First-principles data

With r2SCAN, we obtain for Co₄ZnGa₁₁ (P2/m, #10) an interband ε2 (3 eV) of 24 and an interband ε2 (5 eV) of 12.
With r2SCAN, we obtain for TmNi4Au (F-43m) an interband ε2 (0.5 eV) of 68, an interband ε2 (0.75 eV) of 51, an interband ε2 (1 eV) of 56, an interband ε2 (1.25 eV) of 41, an interband ε2 (1.5 eV) of 39 and an interband ε2 (2 eV) of 24.
Calculations on La6RuRh (R-3) with r2SCAN yield an interband ε2 (0.5 eV) of 63, an interband ε2 (0.75 eV) of 37, an interband ε2 (1 eV) of 41, an interband ε2 (1.25 eV) of 33, an interband ε2 (1.5 eV) of 26 and an interband ε2 (2 eV) of 18.
With r2SCAN+rVV10, we obtain for BaCa₂Ir (Cmcm, #63) an interband ε2 (3 eV) of 8.9 and an interband ε2 (5 eV) of 3.6.
Calculations on Nb₃CuC (Cmcm, #63) with r2SCAN yield an interband ε2 (3 eV) of 13 and an interband ε2 (5 eV) of 11.
Calculations on Cu3AuIn (Imma) with r2SCAN yield an interband ε2 (0.5 eV) of 86, an interband ε2 (0.75 eV) of 49, an interband ε2 (1 eV) of 25, an interband ε2 (1.25 eV) of 17, an interband ε2 (1.5 eV) of 9.7 and an interband ε2 (2 eV) of 11.
Calculations on YbTe (Fm-3m) with r2SCAN+rVV10 yield an interband ε2 (0.5 eV) of 17, an interband ε2 (0.75 eV) of 9.5, an interband ε2 (1 eV) of 6.4, an interband ε2 (1.25 eV) of 4.9, an interband ε2 (1.5 eV) of 4.1 and an interband ε2 (2 eV) of 2.8.
Calculations on PrAuSb₂ (P4/nmm, #129) with r2SCAN+rVV10 yield an interband ε2 (3 eV) of 17 and an interband ε2 (5 eV) of 6.9.
With r2SCAN, we obtain for Ca₃YSn₁₂ (P4/mmm, #123) an interband ε2 (0.5 eV) of 139, an interband ε2 (0.75 eV) of 113, an interband ε2 (1 eV) of 83, an interband ε2 (1.25 eV) of 50, an interband ε2 (1.5 eV) of 39 and an interband ε2 (2 eV) of 20.
Calculations on AsTe (P-1) with r2SCAN+rVV10 yield an interband ε2 (0.5 eV) of 3.8, an interband ε2 (0.75 eV) of 3.7, an interband ε2 (1 eV) of 4.9, an interband ε2 (1.25 eV) of 7.1, an interband ε2 (1.5 eV) of 9.6 and an interband ε2 (2 eV) of 15.
Calculations on BaCuAl (Pnma, #62) with r2SCAN yield an interband ε2 (3 eV) of 7.4 and an interband ε2 (5 eV) of 4.5.
Calculations on V₆Mo₅Ge (Immm, #71) with r2SCAN yield an interband ε2 (0.5 eV) of 98, an interband ε2 (0.75 eV) of 83, an interband ε2 (1 eV) of 63, an interband ε2 (1.25 eV) of 52, an interband ε2 (1.5 eV) of 44 and an interband ε2 (2 eV) of 30.
With r2SCAN, we obtain for ordered YCu₂Ga₀.₅Al₁.₅ (P4̄m2, #115) an interband ε2 (0.5 eV) of 64, an interband ε2 (0.75 eV) of 37, an interband ε2 (1 eV) of 28, an interband ε2 (1.25 eV) of 18, an interband ε2 (1.5 eV) of 16 and an interband ε2 (2 eV) of 6.2.
With r2SCAN, we obtain for La₂Pt₃Zn₄Ga (P4̄m2, #115) an interband ε2 (3 eV) of 12 and an interband ε2 (5 eV) of 6.0.
With r2SCAN, we obtain for Ag₅Au₂Bi (Immm, #71) an interband ε2 (0.5 eV) of 87, an interband ε2 (0.75 eV) of 54, an interband ε2 (1 eV) of 46, an interband ε2 (1.25 eV) of 31, an interband ε2 (1.5 eV) of 21 and an interband ε2 (2 eV) of 14.
Calculations on ScMgPtGa (F4̄3m, #216) with r2SCAN yield an interband ε2 (3 eV) of 13 and an interband ε2 (5 eV) of 8.5.